* Y3Ga3Al2O12 [Ia-3d]: r2SCAN + SOC valence-band spin splitting 0.00 meV, α (VB spin splitting) 0.00 eV Å, spin splitting of the conduction band 0.00 meV, linear spin-splitting coefficient of the conduction band 0.00 eV Å
* Ba2GeSe4 [P21/m]: r2SCAN + SOC valence-band spin splitting 0.00 meV, α (VB spin splitting) 0.00 eV Å, spin splitting of the conduction band 0.00 meV, linear spin-splitting coefficient of the conduction band 0.00 eV Å
* C7H8N6O2S [P-1]: r2SCAN + SOC valence-band spin splitting 0.00 meV, α (VB spin splitting) 0.00 eV Å, spin splitting of the conduction band 0.00 meV, linear spin-splitting coefficient of the conduction band 0.00 eV Å
* potassium indium fluoride KInF3 [C2/m]: r2SCAN + SOC valence-band spin splitting 0.00 meV, α (VB spin splitting) 0.00 eV Å, spin splitting of the conduction band 0.00 meV, linear spin-splitting coefficient of the conduction band 0.00 eV Å
* C14H14N12O6Zn [P-1]: r2SCAN + SOC valence-band spin splitting 0.00 meV, α (VB spin splitting) 0.00 eV Å, spin splitting of the conduction band 0.00 meV, linear spin-splitting coefficient of the conduction band 0.00 eV Å
* KLaMo2O8 [P-3m1]: r2SCAN + SOC valence-band spin splitting 0.00 meV, α (VB spin splitting) 0.00 eV Å, spin splitting of the conduction band 0.00 meV, linear spin-splitting coefficient of the conduction band 0.00 eV Å
* BaSrAsH [P63mc]: r2SCAN + SOC valence-band spin splitting 70 meV, spin splitting of the conduction band 23 meV
* Ga(SO4)(OH) [C2/c]: r2SCAN + SOC valence-band spin splitting 0.00 meV, α (VB spin splitting) 0.00 eV Å, spin splitting of the conduction band 0.00 meV, linear spin-splitting coefficient of the conduction band 0.00 eV Å